Calculated properties

1. ordered Mg0.5Cd0.5Cl2 in C2/m: GLLB-SC electron effective mass m* 0.56 m₀
2. HfPtS2Se2 in Pm: rev-vdW-DF2 (remark: doubtful) electron effective mass m* 0.52 m₀
3. WMoSSe3 in Cm: DFT-LDA (remark: doubtful) electron effective mass m* 0.54 m₀
4. HfGeSi4N8 in Pm: DFT (PBE) electron effective mass m* 0.89 m₀
5. Ga3Al3As4P2 in P1: DFT (PBEsol) (remark: doubtful) electron effective mass m* 0.35 m₀
6. Al3AsP2O12 in C2: DFT (PBEsol) electron effective mass m* 0.81 m₀
7. CdZn4S5 in I-4m2: DFT (PBE) electron effective mass m* 0.16 m₀
8. InGa2Al3P6 in P31m: DFT (PBE) (remark: doubtful) electron effective mass m* 0.32 m₀